| Compound | Case | Functional | Remark | Result |
|---|---|---|---|---|
| gaseous Zr(OMe)2 | name: dimethoxozirconium | CCSD(T)//ωB97X-D3(BJ) | not checked against measurements | anion VDE 0.80 eV |
| gaseous GaH3(NHMe2) | name: (dimethylamine)trihydridogallium | r2SCAN-D4//ωB97X-D3(BJ) | not checked against measurements; the ion is at best metastable | E(neutral) − E(anion) at the optimised anion geometry (weakly bound fragments) 1.33 eV |
| gaseous HfF4(NMe3) | name: tetrafluoro(trimethylamine)hafnium | B2GP-PLYP-D3(BJ)//ωB97X-D3(BJ) | not checked against measurements; the ion is at best metastable | anion VDE 1.38 eV |
| gaseous IrI4 | name: iridium tetraiodide | B2GP-PLYP-D3(BJ)//ωB97X-D3(BJ) | not checked against measurements; a ground state's spin is unsure; probably a little low, as the bonds to iodine come out too short | anion VDE 3.90 eV |
| gaseous InH(NMe3) | name: hydrido(trimethylamine)indium | r2SCAN-D4//ωB97X-D3(BJ) | not checked against measurements; the ion is at best metastable | E(neutral) − E(anion) at the optimised anion geometry (weakly bound fragments) 0.49 eV |
| gaseous CoF(CO)3 | name: tricarbonylfluorocobalt | PBE0-D3(BJ)//ωB97X-D3(BJ) | not checked against measurements | anion VDE 2.19 eV |
| gaseous HfCl(OMe) | name: chloro(methoxo)hafnium | PBE0-D3(BJ)//ωB97X-D3(BJ) | not checked against measurements | anion VDE 0.90 eV |
| gaseous GaMe3(SMe2) | name: (dimethyl sulfide)trimethylgallium | ωB97M-V//ωB97X-D3(BJ) | not checked against measurements; spin-contaminated; not a one-electron transition, so may not be a spectrum's first strong band | E(neutral) − E(anion) at the optimised anion geometry (weakly bound fragments) 3.40 eV |
| gaseous Co(O)H2 | name: dihydridooxocobalt | ωB97M-V//ωB97X-D3(BJ) | not checked against measurements; the double hybrid and the other functionals disagree; a ground state's spin is unsure | anion VDE 2.46 eV |
| gaseous N2O | name: nitrous oxide | r2SCAN-D4//ωB97X-D3(BJ) | not checked against measurements; the ion is at best metastable | anion VDE 1.62 eV |
| gaseous CoCl(NH2) | name: amidochlorocobalt | r2SCAN-D4//ωB97X-D3(BJ) | not checked against measurements | anion VDE 1.94 eV |
| gaseous Ti(SH)2 | name: bis(sulfanyl)titanium | r2SCAN-D4//ωB97X-D3(BJ) | not checked against measurements; a ground state's spin is unsure; not a one-electron transition, so may not be a spectrum's first strong band | anion VDE 1.25 eV |
| gaseous Ti(NEtMe) | name: (ethylmethylamido)titanium | CCSD(T)//ωB97X-D3(BJ) | not checked against measurements | anion VDE 0.90 eV |
| gaseous Ru(acac) | name: (acetylacetonato)ruthenium | CCSD(T)//ωB97X-D3(BJ) | not checked against measurements; not a one-electron transition, so may not be a spectrum's first strong band | anion VDE 1.01 eV |
| gaseous CrOBr3 | name: tribromooxochromium | B2GP-PLYP-D3(BJ)//ωB97X-D3(BJ) | not checked against measurements; the double hybrid and the other functionals disagree; spin-contaminated; an electronic state is unsure | anion VDE 5.86 eV |
| gaseous CHF2Cl | name: chlorodifluoromethane | r2SCAN-D4//ωB97X-D3(BJ) | not checked against measurements; not a one-electron transition, so may not be a spectrum's first strong band | E(neutral) − E(anion) at the optimised anion geometry (weakly bound fragments) 3.67 eV |
| gaseous ZnEtF | name: ethylfluorozinc | B2GP-PLYP-D3(BJ)//ωB97X-D3(BJ) | not checked against measurements; the ion is at best metastable | anion VDE 0.87 eV |
| gaseous 1,2,4,5-C6H2F4 | name: 1,2,4,5-tetrafluorobenzene | PBE0-D3(BJ)//ωB97X-D3(BJ) | not checked against measurements; the ion is at best metastable | anion VDE 0.37 eV |
| gaseous BrNO | name: nitrosyl bromide | CCSD(T)//ωB97X-D3(BJ) | not checked against measurements; not a one-electron transition, so may not be a spectrum's first strong band | E(neutral) − E(anion) at the optimised anion geometry (weakly bound fragments) 3.27 eV |
| gaseous Zn(dmae)2 | name: bis(2-dimethylaminoethoxo)zinc | r2SCAN-D4//ωB97X-D3(BJ) | not checked against measurements; the ion is at best metastable | anion VDE 0.76 eV |
| gaseous CH2C≡CH | name: propargyl radical | B2GP-PLYP-D3(BJ)//ωB97X-D3(BJ) | not checked against measurements; spin-contaminated | anion VDE 1.49 eV |
| gaseous Hthd | name: 2,2,6,6-tetramethyl-3,5-heptanedione (enol) | r2SCAN-D4//ωB97X-D3(BJ) | not checked against measurements; more diffuse functions might bind the anion more; the ion is at best metastable | anion VDE 0.29 eV |
| gaseous SiF3(OSiMe3) | name: trifluoro(trimethylsiloxy)silane | ωB97M-V//ωB97X-D3(BJ) | not checked against measurements; the ion is at best metastable | anion VDE 2.05 eV |
| gaseous tBu | name: tert-butyl radical | PBE0-D3(BJ)//ωB97X-D3(BJ) | not checked against measurements; the ion is at best metastable | anion VDE 0.23 eV |